| Formula | Space group | System | Method | Remark | Result |
|---|---|---|---|---|---|
| Ti-Cr compound Ti₂Cr | Cmcm | -0.5% (001) biaxial strain | PBEsol | without LO-TO splitting | highest Γ-point phonon frequency 275 cm⁻¹ |
| TaNi | P4/nmm | - | HSE06 | - | formation energy from the elements -0.26 eV atom⁻¹ |
| Mn-Au compound MnAu₅ | P6̄2m | - | MS-PBEl | - | magnetization M 0.75 μB/atom |
| francium ruthenium fluoride (FrRuF₆) | R3̄m | - | PBEsol | - | magnetization M 0.38 μB/atom |